DFT results

| compound | system | functional | remark | result |
|---|---|---|---|---|
| amorphous Ga-Zn oxide (Ga:Zn = 1:1) | Ga atom (bonded to 4 O; 3.17 Å from the defect) at interstitial H (charge -1; as a hydroxyl; nearest metals Zn at 2.4 Å, Ga at 2.4 Å, Zn at 2.4 Å, Zn at 2.6 Å and Ga at 3.2 Å) | r2SCAN | such values missed their lab check; a learned potential made the glass; metals trap two of the electrons; includes a lasting rearrangement of the glass | ⁷¹Ga quadrupolar coupling constant C_Q 16.2 MHz; electric field gradient asymmetry parameter 0.23 |
| a-GaZnO (Ga:Zn = 2:1) | Ga atom (bonded to 4 O; 3.17 Å from the defect) at an O vacancy with two H 3.4 and 5.8 Å away (charge +2; as one H on metal and a hydroxyl; the missing O was bonded to 2 Ga and 1 Zn; the metals nearest to the vacant site are Ga at 1.7 Å, Ga at 2.0 Å, Zn at 2.2 Å, Ga at 3.3 Å and Zn at 3.4 Å) | LAK on r2SCAN geometries | such values missed their lab check; a learned potential made the glass; includes a lasting rearrangement of the glass | ⁷¹Ga quadrupolar coupling constant C_Q -11.5 MHz |
| a-GaZnO (Ga:Zn = 5:1) | Ga atom (bonded to 5 O; to 4 O without the defect; 3.77 Å from the defect) at an O vacancy (charge 0; the missing O was bonded to 2 Ga and 1 Zn; nearest metals Ga at 1.3 Å, Zn at 1.8 Å, Ga at 2.4 Å, Ga at 2.9 Å and Zn at 3.5 Å) | r2SCAN | such values missed their lab check; a learned potential made the glass | ⁷¹Ga quadrupolar coupling constant C_Q 14.2 MHz; electric field gradient asymmetry parameter 0.84 |
| a-InGaO (In:Ga = 1:5) | Ga atom (bonded to 4 O at 1.79 to 1.91 Å) (the lower in coupling of 2 such), defect-free, quenched sample 4 | HSE06 on r2SCAN geometries | such values missed their lab check; a learned potential made the glass | ⁷¹Ga quadrupolar coupling constant C_Q 20.8 MHz |
| Ga2O3 in the amorphous phase | Ga atom (bonded to 5 O; 3.22 Å from the defect) at interstitial H (charge -1; as H on metal; nearest metals Ga at 1.5 Å, Ga at 2.2 Å, Ga at 2.7 Å, Ga at 2.8 Å and Ga at 2.9 Å) | HSE06 on r2SCAN geometries | such values missed their lab check; a learned potential made the glass; usually not the lowest form at this charge | ⁷¹Ga quadrupolar coupling constant C_Q -13.8 MHz |
| amorphous In-Ga oxide (In:Ga = 1:2) | Ga atom (bonded to 5 O; 3.21 Å from the defect) at interstitial H (charge -1; as H on metal; nearest metals In at 1.9 Å, In at 2.0 Å, Ga at 3.2 Å, Ga at 3.2 Å and In at 3.5 Å) | LAK on r2SCAN geometries | such values missed their lab check; a learned potential made the glass; usually not the lowest form at this charge; includes a lasting rearrangement of the glass | ⁷¹Ga quadrupolar coupling constant C_Q 9.3 MHz |
| amorphous In-Ga-Zn oxide (In:Ga:Zn = 1:4:1) | Ga atom (bonded to 4 O at 1.82 to 1.97 Å), defect-free, quenched sample 6 | HSE06 on r2SCAN geometries | such values missed their lab check; a learned potential made the glass | ⁷¹Ga quadrupolar coupling constant C_Q 25.7 MHz |
| a-InGaO (In:Ga = 1:1) | Ga atom (bonded to 5 O; 3.80 Å from the defect) at an O vacancy (charge +2; the missing O was bonded to 1 In and 2 Ga; nearest metals Ga at 1.8 Å, Ga at 2.3 Å, In at 2.5 Å, In at 3.1 Å and In at 3.4 Å) | HSE06 on r2SCAN geometries | such values missed their lab check; a learned potential made the glass | ⁷¹Ga quadrupolar coupling constant C_Q 13.4 MHz |
| amorphous In-Ga-Zn oxide (In:Ga:Zn = 1:2:1) | Ga atom (bonded to 4 O at 1.79 to 1.95 Å), defect-free, quenched sample 6 | r2SCAN | such values missed their lab check; a learned potential made the glass | ⁷¹Ga quadrupolar coupling constant C_Q -23.7 MHz; electric field gradient asymmetry parameter 0.53 |
| amorphous In-Ga-Zn-O (In:Ga:Zn = 2:1:1) | Ga atom (bonded to 4 O; 3.16 Å from the defect) at interstitial H (charge -1; as H on metal; nearest metals In at 1.8 Å, Ga at 1.9 Å, Ga at 2.7 Å, Ga at 3.2 Å and In at 3.2 Å) | r2SCAN | such values missed their lab check; a learned potential made the glass; the structure isn't a minimum in HSE06; usually not the lowest form at this charge; includes a lasting rearrangement of the glass; the sign means little, as η is near 1 | ⁷¹Ga quadrupolar coupling constant C_Q -15.0 MHz; electric field gradient asymmetry parameter 0.97 |
| a-GaZnO (Ga:Zn = 1:2) | Ga atom (bonded to 4 O at 1.82 to 1.86 Å) (the lower in coupling of 2 such), defect-free, quenched sample 3 | r2SCAN | such values missed their lab check; a learned potential made the glass | ⁷¹Ga quadrupolar coupling constant C_Q -8.0 MHz; electric field gradient asymmetry parameter 0.38 |
| amorphous InGaZnO4 (cooled at 3 K/ps) | Ga atom (bonded to 4 O; 2.89 Å from the defect) at an O vacancy holding one H (charge -1; as H on metal; the missing O was bonded to 1 In, 1 Ga and 1 Zn; nearest metals Ga at 1.6 Å, In at 1.9 Å, Zn at 1.9 Å, Ga at 3.2 Å and In at 3.5 Å) | LAK on r2SCAN geometries | such values missed their lab check; a learned potential made the glass; metals trap two of the electrons, and in HSE06 such forms are almost never as stable as charge +1; includes a lasting rearrangement of the glass | ⁷¹Ga quadrupolar coupling constant C_Q 11.1 MHz |